Calculations on a single gas-phase pair of neutral Cr and Pd atoms (lowest electronic state found, spin-unrestricted) with scalar-relativistic r2SCAN yield a spin-squared expectation value ⟨S²⟩ at 0.6 Å of 2.02, a spin-squared expectation value ⟨S²⟩ at 0.7 Å of 6.03, a spin-squared expectation value ⟨S²⟩ at 0.8 Å of 6.05, a spin-squared expectation value ⟨S²⟩ at 0.9 Å of 6.06, a spin-squared expectation value ⟨S²⟩ at 1 Å of 6.08 and a spin-squared expectation value ⟨S²⟩ at 1.1 Å of 2.30. Calculations on the aqueous cleavage of the B-O bond of B(OH)2-OB(OH)2 (a cluster model of B2O3) by HF2⁻ (3 further explicit waters, etchant at 1 mol/L, associative path) with ωB97M-V/C-PCM//B3LYP-D4 (remark: this method missed its lab check) yield a Gibbs free energy of association of the separated reactants into the reactant complex at 25 °C of 12.4 kJ mol⁻¹, a free energy of TS1 (B–F formation with H transfer) relative to the isolated reactants at 25 °C of 57.5 kJ mol⁻¹, a ΔG(separated reactants → intermediate adduct) at 25 °C of 14.1 kJ mol⁻¹, a Gibbs energy of the B–O cleavage/H-transfer transition state TS2 at 25 °C relative to the reactants at infinite separation of 36.9 kJ mol⁻¹ and a Gibbs energy ΔG of the post-reactive complex relative to the reactants at infinite separation (25 °C) of -7.2 kJ mol⁻¹. With rev-vdW-DF2, we obtain for adsorbed cyclo[CH(Si)CHCHCHCH] on the Si-terminated TaSi<sub>2</sub>(10-12) surface a shortest bond between an Si atom of the adsorbate and an Si atom of the surface of 2.44 Å, a shortest adsorbate-to-substrate Si–Ta bond distance of 2.64 Å, a shortest adsorbate-to-substrate C–Si bond distance of 2.03 Å, an internal Si-C bond length of the adsorbate of 1.93 Å and a length of the longest C-C bond within the adsorbed species of 1.56 Å. Calculations on the reaction Ni(Cp)* + H* → Ni* + CpH* on Si-terminated NiSi2(111) with RPBE//rev-vdW-DF2 (remark: the saddle is only one stage's, and another may be higher; DFT didn't follow the whole path) yield an activation barrier with respect to the separately adsorbed reactants of 1.41 eV. With transition-state theory on ωB97M-V//r2SCAN+rVV10, we obtain for the reaction OH* + CF3C2H4SH → C3H4F3S* + H2O on methylated amorphous SiO<sub>2</sub> with 2.8 Si-CH<sub>3</sub>/nm² and 1.4 OH/nm² (model of SiOCH) (1.45 nm² cell, gas at 10 Pa) (remark: r2SCAN+rVV10 missed its lab check on sticking probabilities; one patch of a glass that a learned potential made; the slab may have a lower form) a log10 of the site-normalized net reaction rate in s⁻¹ at 150 °C, with competing channels neglected of -14.8, a log10 of the site-normalized net reaction rate in s⁻¹ at 250 °C, with competing channels neglected of -12.2, a log10 of the site-normalized net reaction rate in s⁻¹ at 350 °C, with competing channels neglected of -10.5 and a log10 of the site-normalized net reaction rate in s⁻¹ at 450 °C, with competing channels neglected of -9.2. Calculations on an O atom (neighbours Zn at 1.88 Å (which has 4 O), Zn at 1.91 Å (4 O), In at 2.07 Å (5 O); 3.73 Å from the defect) at an O vacancy (charge 0; the missing O was bonded to 3 In; nearest metals In at 2.0 Å, Zn at 2.2 Å, In at 2.4 Å, In at 2.5 Å and In at 2.9 Å) in amorphous indium gallium zinc oxide with an atomic ratio of In:Ga:Zn = 5:1:3 with DFT-r2SCAN (remark: such values missed their lab check; a learned potential made the glass; the structure isn't a minimum in HSE06; it may ionize in a larger cell) yield a ¹⁷O QCC (C_Q) of 4.36 MHz and an EFG asymmetry parameter η of 0.74. Calculations on TaI<sub>5</sub>/Al(CH<sub>3</sub>)<sub>3</sub> thermal ALD of Al<sub>3</sub>Ta (TaI<sub>5</sub> dosed first) on Al-terminated Al<sub>3</sub>Ta(110) (doses: 10 Pa for 2 s then 100 Pa for 10 s, with 5 s purges) with a mean-field microkinetic model on RPBE//rev-vdW-DF2 (worse than guessing on published processes) (remark: this model missed its lab check; growth from the precursor alone may be false; saturation is unsure, as dense layers rebuild the surface; growth, off the film's composition; the amount may depend on the film's assumed reach; the co-reactant alone keeps depositing its own metal) yield a net growth per cycle (GPC) of Al at 300 °C of 0.15 atoms/nm², a net growth per cycle (GPC) of Ta at 300 °C of 0.72 atoms/nm², a net growth per cycle (GPC) of Al at 400 °C of 2.4 atoms/nm² and a net growth per cycle (GPC) of Ta at 400 °C of 4.0 atoms/nm². With r2SCAN-D4//PBE0-D3(BJ), we obtain for the gas-phase reaction IrF5 + NH3 → IrF4(NH2) + HF (remark: not checked against measurements; the saddle lies below the separated products; the reactants first form a complex; the products need a change of spin; the barrier from the reactants' complex may be much higher) a one-step barrier height in enthalpy at 298 K with respect to the free reactants of -117.9 kJ mol⁻¹. With rev-vdW-DF2, we obtain for subsurface interstitial C under the Ir(111) surface (1.7 C atoms/nm², most stable site 2.15 to 4.3 Å deep) a C vibrational frequency (lowest of three modes, frozen lattice) of 589 cm-1, a frequency ν of the second stiffest of the three localized C modes with the host held fixed of 590 cm-1 and a frequency ν of the stiffest of the three localized C modes with the host held fixed of 608 cm-1. With DFT-r2SCAN, we obtain for B on Ge's site in diamond-cubic Ge [Fd-3m] (at the measured lattice, charge -1, Td symmetry, local vibrational mode: the only one, 3-fold degenerate) a Δω<sub>harm</sub> (¹¹B→¹⁰B at defect B) of 24.2 cm-1. With r2SCAN+rVV10, we obtain for Y-doped tetragonal (P42/nmc) ZrO<sub>2</sub> with Y on 6.25% of cation sites and compensating vacancies on 1.56% of O sites (clamped to the polar phase's (001) plane at +2% biaxial strain, in its own lowest orientation, one quasi-random Zr30Y2O63 cell) (remark: the tetragonal cell is distorted, and is tetragonal only on average) a density of 5.740 g/cm3 and an effective polar vibrational mode frequency of 226 cm-1. With r2SCAN on r2SCAN+rVV10 geometries, we obtain for a (001)-cut slab of θ-Al<sub>2</sub>O<sub>3</sub> (C2/m) with 6 cationic layers and vacuum on both sides (indexed on a 11.8 × 2.9 × 5.6 Å cell, 2×1 cell, with 5 H2O taken up on each face per 34 Å² cell) (remark: the same calculation in r2SCAN+rVV10 missed its lab check) a surface energy γ (mean of both faces, relative to the crystal and free H2O at 0 K) of -1.1 J/m² and an integral adsorption energy per H<sub>2</sub>O, starting from the uncovered film (negative for exothermic uptake) of -1.550 eV.